Calculated properties

PBEsol on HSE06 geometries gives a Ga vacancy neighboring a Ti dopant on a Ga site in beta-Ga2O3 (C2/m, monoclinic) (charge 0, spin 1, on the Ga site with 4 O at a mean 1.84 Å and the Ga site with 4 O at a mean 1.84 Å, about C2h symmetry, nucleus: Ti with 6 O at 1.96 to 1.97 Å, part of the defect, 3.71 Å from the atom with the most spin) (remark: not checked against measurements; the sign means little, as η is near 1) an e²qQ/h of ⁴⁷Ti of -20.3 MHz.
PBEsol ΔSCF on r2SCAN+rVV10 geometries gives a Cl atom (in ClSi; bonded to Si) of reacted Si2Cl6 (split into Cl3Si2 (on Co) and 3 × Cl (on Co)) on bare Co(0001) (coverage 1.19 per nm²) (remark: its lab check passed, but had no case like this; other products may be lower) a Cl 2p3/2 core-level binding energy relative to E_F (calibrated against one experimental peak) of 199.17 eV.